First-principles data

1. CaCo5O10 (#15): r2SCAN+U bulk modulus 68 GPa
2. Cs4OCl2 (#65): r2SCAN+rVV10 bulk modulus 12 GPa
3. Ba4Bi2O (#107): r2SCAN+rVV10 bulk modulus 34 GPa
4. AgAt (#216): r2SCAN+rVV10 bulk modulus 30 GPa
5. MgMnB24C4 (#44): r²SCAN bulk modulus 236 GPa
6. BaAl2VO6 (Cmc21): r2SCAN+U bulk modulus 116 GPa
7. MnSiO3 clinopyroxene: r2SCAN+U bulk modulus 83 GPa; vs measured: bulk modulus = 102 GPa (clinopyroxene P21/c)
8. NaSc2HfO2N2 (#166): r2SCAN+rVV10 bulk modulus 162 GPa